## bare Ni(111) surface, ordered monolayer of C6H6O (R-OH → RO* + ½ H2, R = phenyl), molecular coverage 3.21 nm⁻², 1 per periodic cell
r2SCAN+rVV10 on rev-vdW-DF2 geometries results
remark: not checked against measurements; uncertain by about 0.2 μB
change in slab spin moment due to the molecular overlayer (ferromagnetic state): -0.5 μB per molecule

## bare Co(0001), ordered monolayer of the alcohol C10H5F17O (R-OH → RO* + ½ H2, R = 1H,1H,2H,2H-perfluorodecyl), 2.72 molecules per nm², 1 per cell
rev-vdW-DF2 results
remark: not checked against measurements; uncertain by about 0.2 μB
change in slab spin moment due to the molecular overlayer (ferromagnetic state): 0.0 μB per molecule